DFT results

## tetragonal Hg4CaSr5 in P4/mmm, no. 123
PET-OMat-S (machine-learned potential) results
remark: without LO-TO splitting
top zone-centre optical mode: 121 1/cm